Simulation summary

1. Ru(0001) with a (2×2) O adlayer at quarter-monolayer coverage in hcp hollows, band of the skeletal bend at C bonded to three C and Pt (mixed with the skeletal bend at Pt bonded to seven C and two Ru; skeletal bend at CH bonded to two C and Pt; the lower in wavenumber of 2 such; one mode per cell) at the reacting site after the step Pt(MeCp)Me3 → Pt(MeCp)Me2* + Me*, in-plane cell area of 1.0 nm²: r2SCAN+rVV10 (remark: not checked against measurements; the product may have lower forms) infrared intensity (per cell, field normal to the surface) 0.4 km/mol
2. amorphous InGaZnO4 surface carrying 6.9 × 10¹⁴ OH/cm², band of the Si-O stretch of O bonded to Ga and Si (mixed with the Si-O stretch of OH bonded to Si; one mode per cell) at the reacting site after the step O-Si(SiCl3)Cl2* + H2O → O-Si(SiCl3)Cl(OH)* + HCl (earlier: Si2Cl6 binds at O-H and loses Cl as HCl; SiCl3 = trichlorosilyl), in-plane cell area of 1.2 nm²: r2SCAN+rVV10 (remark: not checked against measurements; one small patch, and a learned potential made the glass; the product may have lower forms) infrared intensity (per cell, field normal to the surface) 48 km/mol
3. amorphous SiO2 surface carrying 4.1 × 10¹⁴ OH/cm², band of the Si-O stretch of OH bonded to Si (the higher in wavenumber of 2 such; one mode per cell) at the reacting site before the step O-H* + O-HfBr3* → (O)2HfBr2* + HBr (earlier: HfBr4 binds at O-H and loses Br as HBr), in-plane cell area of 1.5 nm²: DFT-PBEsol (remark: not checked against measurements; one small patch, and a learned potential made the glass; rough, from few k-points) infrared intensity (per cell, summed over both in-plane directions) 280 km/mol
4. clean InP(110) slab, band of the symmetric Hf-Cl stretch of Cl bonded to Hf and In (mixed with the Hf-P stretch of P bonded to Hf and three In; one mode per cell) at the reacting site after the step HfCl4 → HfCl3* + Cl*, in-plane cell area of 1.5 nm²: rev-vdW-DF2 (remark: not checked against measurements; the product may have lower forms) infrared intensity (per cell, field normal to the surface) 7.7 km/mol
5. β-Si3N4(0001) with NH2 and NH coverages of 6.0 and 6.0 nm⁻², band of the Si-N stretch of NH2 bonded to Hf and Si (mixed with the motion of the slab's own bonds; 5 modes per cell) at the reacting site before the step N-HfCl3* + N2H4 → N-HfCl2(NHNH2)* + HCl (earlier: HfCl4 binds at N-H and loses Cl as HCl), in-plane cell area of 1.5 nm²: DFT-PBEsol (remark: not checked against measurements) infrared intensity (per cell, field normal to the surface) 70 km/mol
6. hydrogen-covered (100) face of Si0.5Ge0.5 (2×1 phase, one H bound to each dimer atom), band of the bend of GeH bonded to Ge and two Si (2 modes per cell) at the reacting site after the step Si-H* + Hf(NEtMe)4 → Si-Hf(NEtMe)3* + HNEtMe, in-plane cell area of 1.2 nm²: DFT-PBEsol (remark: not checked against measurements; one random arrangement of the alloy; the product may have lower forms) infrared intensity (per cell, field normal to the surface) 0.3 km/mol
7. NH2/H-terminated Si(100)-(2×1) (one of each per dimer, all NH2 on the same side of the dimer row), band of the symmetric N-H stretch of NH2 bonded to Si (2 modes per cell) at the reacting site after the step N-H* + HfCl4 → N-HfCl3* + HCl, in-plane cell area of 1.2 nm²: r2SCAN+rVV10 (remark: not checked against measurements; the product may have lower forms) infrared intensity (per cell, field normal to the surface) 6.0 km/mol
8. hydroxylated (0001) surface of α-Al2O3 at a bridging OH coverage of 15.3 nm⁻², band of the Al-O stretch of OH bonded to two Al and Ru (2 modes per cell) at the reacting site after the step O-H* + Ru(EtCp)2 → O-Ru(EtCp)* + EtCpH, in-plane cell area of 1.4 nm²: DFT-PBEsol (remark: not checked against measurements; the product may have lower forms; less sure, as it couples to atoms that were held) infrared intensity (per cell, field normal to the surface) 53 km/mol
9. clean Mo(110), band of the rock of CH3 bonded to Si (mixed with the rock of CH3 bonded to Mo and Si; the higher in wavenumber of 2 such; one mode per cell) at the reacting site after the step SiMe3(NMe2) → SiMe3* + NMe2*, in-plane cell area of 1.1 nm²: rev-vdW-DF2 (remark: not checked against measurements; the product may have lower forms) infrared intensity (per cell, field normal to the surface) 0.1 km/mol
10. Ge(100)-p(2×2) (clean, buckled dimers), band of the Ge-N stretch of N bonded to two C and Ge (one mode per cell) at the reacting site after the step SiMe3(NMe2) → SiMe3* + NMe2*, in-plane cell area of 1.3 nm²: DFT-PBEsol (remark: not checked against measurements; the product may have lower forms) infrared intensity (per cell, field normal to the surface) 3.6 km/mol
11. hydroxylated monoclinic HfO2(-111), with 2.3 terminal OH and 2.3 bridging OH per nm², band of the C-C stretch of CH bonded to two C and Ru (mixed with the bend of CH bonded to two C and Ru; 3 modes per cell) at the reacting site after the step O-H* + Ru(EtCp)(dmpd) → O-Ru(EtCp)* + Hdmpd (dmpd = 2,4-dimethylpentadienyl), 1.3 nm² cell: DFT-PBEsol (remark: not checked against measurements; the product may have lower forms) infrared intensity (per cell, field normal to the surface) 0.8 km/mol
12. clean Ir(111), band of the bend of CH bonded to two C and Ir (mixed with the skeletal bend at CH bonded to two C and Ir; the 6th highest in wavenumber of 6 such; one mode per cell) at the reacting site after the step Pt(MeCp)Me3 → Pt(MeCp)Me2* + Me*, in-plane cell area of 1.0 nm²: DFT-PBEsol (remark: not checked against measurements; other bonds also changed, which the equation doesn't show; the product may have lower forms) infrared intensity (per cell, field normal to the surface) 0.6 km/mol
13. bare Cu(110), band of the symmetric C-H stretch of CH3 bonded to Si (3 modes per cell) at the reacting site after the step SiMe3(NMe2) → SiMe3* + NMe2*, 1.1 nm² cell: r2SCAN+rVV10 (remark: not checked against measurements; the product may have lower forms) infrared intensity (per cell, field normal to the surface) 8.7 km/mol
14. bare GaN(10-10), band of the rock of CH3 bonded to N (the 3rd highest in wavenumber of 3 such; one mode per cell) at the reacting site after the step SiMe3(NMe2) → SiMe3* + NMe2*, 1.0 nm² cell: r2SCAN+rVV10 (remark: not checked against measurements; the product may have lower forms) infrared intensity (per cell, field normal to the surface) 0.0 km/mol